| Crystal | Symmetry | System | Method | Remark | Result | measured |
|---|---|---|---|---|---|---|
| ZnLaSn | I4/mmm | - | DFT-r2SCAN | - | density 6.754 g/cm³; mean distance to the nearest neighbour 3.062 Å; mean distance from Zn to its 12 nearest neighbours 3.166 Å | - |
| ScAgP2Se6 | P-31c | free-standing 2D crystal, 2-layer slab | r2SCAN+D3(BJ)-ATM | - | theoretical smallest direct gap 1.911 eV | - |
| SrRhBi | P21/m | (010) surface plane, 4.5 Å thin film | DFT-HSE06 | - | work function 3.24 eV | - |
| Cs2PtP2 | C2/c | C substituting for P, 1 in 12 | SOGGA11 | - | net spin moment of the cell 1 μB; largest spin moment on one atom 0.188 μB | - |
| SiTe | Cmc21 | free-standing 2D crystal, 1 monolayer | HISS+SOC | - | theoretical band gap 1.42 eV | bulk SiTe (amorphous): optical gap = 1.24 eV (mobility edge to mobility edge transition, pump-probe reflectivity) |
| Mg4ZnGa | P4/mmm | (110) surface plane, 11.5 Å thin film | DFT-r2SCAN | - | surface energy 0.76 J/m2 | - |
| Ti4MoC4N | R-3m | neutral Ti_Mo, 40-atom simulation cell, with respect to the elemental phases | PET-MAD-S 1.6 (machine-learned potential) | - | formation energy -2.28 eV | - |
| YRh4Ga2Al | R-3m | neutral Vac_Rh (14-fold site), 32-atom simulation cell, with respect to the elemental phases | DFT-PBEsol | - | formation energy 2.13 eV | - |
| Fe2Pd6Ag | C2/m | (001) surface plane, 7.6 Å thin film | DFT (LDA) | - | work function 4.46 eV | - |
| HfMoNb | P4/nmm | - | DFT-r2SCAN | - | density of states within about 0.4 eV of the Fermi level 1.135 states/eV per atom | - |
| NbW2S4Te2 | Cm | free-standing 2D crystal, 1 monolayer | r2SCAN+rVV10 | - | cleavage energy 0.40 J/m2 | - |
| TaMo4 | I4/mmm | Mn_Mo (8-fold site), 1 out of 20 | BEEF-vdW | doubtful: it includes the strain energy of another functional's geometry | substitution energy 0.69 eV | - |